First-principles data

formula; functional; remark; result
amorphous Si44Ta32Zr24 oxide; r2SCAN with HSE06's shift; a learned potential made the glass; "calculated Tauc gap 5.23 eV; refractive index (633 nm) 1.813"
amorphous Ga67In18Zn9Al6 oxide; r2SCAN+rVV10; a learned potential made the glass; "mass density 5.463 g cm⁻³; E 115 GPa; average coordination number of the cations 4.75; bond length (mean) 1.950 Å; energy of formation from the elements -2.01 eV/atom"
amorphous Si62P30Y8 oxide; DFT (r2SCAN); a learned potential made the glass; DC dielectric constant 4.57
a-Se₅₆.₂Ge₂₄S₁₉.₈; a learned potential; -; "mass density 3.509 g cm⁻³; number density 31.00 atoms/nm³; average number of nearest neighbors per atom 2.485"
a-Se₅₄.₅As₂₄Ge₁₁.₅Ga₁₀; a learned potential; -; "mass density 4.382 g cm⁻³; number density 34.57 atoms/nm³; average number of nearest neighbors per atom 2.759"
a-SnO₂-In₂O₃-Al₂O₃-MgO (molar ratio 51.6:19.4:9.7:19.4); DFT (r2SCAN); a learned potential made the glass; DC dielectric constant 14.1
a-ZrO₂-Al₂O₃-HfO₂ (molar ratio 68.3:19.8:12); r2SCAN+rVV10; a learned potential made the glass; "mass density 5.330 g cm⁻³; E 144 GPa; average coordination number of the cations 5.89; bond length (mean) 2.048 Å; energy of formation from the elements -3.53 eV/atom"
a-Se₄₅Ge₃₄As₂₁; r2SCAN+rVV10; a learned potential made the glass; "mass density 4.544 g cm⁻³; E 22.8 GPa; average number of nearest neighbors per atom 2.88; bond length (mean) 2.437 Å; energy of formation from the elements -0.0939 eV/atom"
amorphous Si63P21Zn9Y7 oxide; r2SCAN with HSE06's shift; a learned potential made the glass; "calculated Tauc gap 6.59 eV; refractive index (633 nm) 1.525"
a-TiO₂-Ta₂O₅-SiO₂-ZrO₂ (molar ratio 54.2:20.5:13.3:12); r2SCAN with HSE06's shift; a learned potential made the glass; "calculated Tauc gap 4.32 eV; refractive index (633 nm) 2.146"
amorphous Si51Ca49 oxynitride with 17% N; r2SCAN+rVV10; a learned potential made the glass; "mass density 2.909 g cm⁻³; E 81.5 GPa; average coordination number of the cations 5.11; bond length (mean) 2.110 Å; energy of formation from the elements -2.87 eV/atom"
a-As₄₀S₆₀; r2SCAN+D3; a learned potential made the glass; calculated Eg excluding tail states 2.05 eV
a-Te₅₅Sb₂₇As₁₈; r2SCAN with HSE06's shift; "a learned potential made the glass; this method failed a lab check: Tauc gap, between like materials"; calculated Tauc gap 0.676 eV
a-Ge₃₇S₂₅As₂₂Se₁₆; r2SCAN with HSE06's shift; "a learned potential made the glass; this method failed a lab check: Tauc gap, between like materials"; calculated Tauc gap 1.14 eV
a-SiO₂-MgO (molar ratio 83:17); r2SCAN+rVV10; a learned potential made the glass; "mass density 2.357 g cm⁻³; E 71.1 GPa; average coordination number of the cations 4.09; bond length (mean) 1.697 Å; energy of formation from the elements -2.96 eV/atom"
a-Al₀.₆Y₀.₂₆Si₀.₁₄O₀.₉₂N₀.₄₃; r2SCAN+rVV10; a learned potential made the glass; "mass density 3.728 g cm⁻³; E 143 GPa; average coordination number of the cations 4.74; bond length (mean) 1.997 Å; energy of formation from the elements -2.70 eV/atom"
amorphous Ge17Se50Te33; r2SCAN with HSE06's shift; "a learned potential made the glass; this method failed a lab check: Tauc gap, between like materials"; calculated Tauc gap 1.11 eV
a-Nb₂O₅-GeO₂-TiO₂ (molar ratio 28.2:50:21.8); r2SCAN with HSE06's shift; a learned potential made the glass; "calculated Tauc gap 4.44 eV; refractive index (633 nm) 1.958"
a-Ge₄₁Se₃₂Te₂₇; r2SCAN with HSE06's shift; "a learned potential made the glass; this method failed a lab check: Tauc gap, between like materials"; calculated Tauc gap 0.610 eV
amorphous Zr76Hf15Al9 oxide; r2SCAN+rVV10; a learned potential made the glass; "mass density 5.942 g cm⁻³; E 134 GPa; average coordination number of the cations 6.42; bond length (mean) 2.111 Å; energy of formation from the elements -3.63 eV/atom"
a-W₇₄N₂₁Al₅; DFT (r2SCAN); a learned potential made the glass; "mass density 16.19 g cm⁻³; energy of formation from the elements 0.170 eV/atom"
a-Se₅₁.₅As₃₇Si₁₁.₅; r2SCAN+D3; a learned potential made the glass; calculated Eg excluding tail states 1.84 eV
a-SnO₂-In₂O₃-MgO (molar ratio 66.3:22.7:11); r2SCAN+rVV10; a learned potential made the glass; "mass density 6.536 g cm⁻³; E 124 GPa; average coordination number of the cations 5.77; bond length (mean) 2.102 Å; energy of formation from the elements -1.85 eV/atom"
a-Si₀.₅₂B₀.₄₈O₀.₆₇N₀.₇₃; r2SCAN with HSE06's shift; a learned potential made the glass; "calculated Tauc gap 4.98 eV; refractive index (633 nm) 1.721"